DFT results

crystal; symmetry; case; functional; calculated band gap E_g [eV]
hexagonal LaInO3; P63/mmc, no. 194; -3% uniaxial deformation along [11-20]; DD-PBE0; 4.26
rhombohedral Mg2Hg2Se3Te; R3m, no. 160; with the lattice vectors of Cd2Hg2Se3Te; hybrid DFT (HSE06); 0.77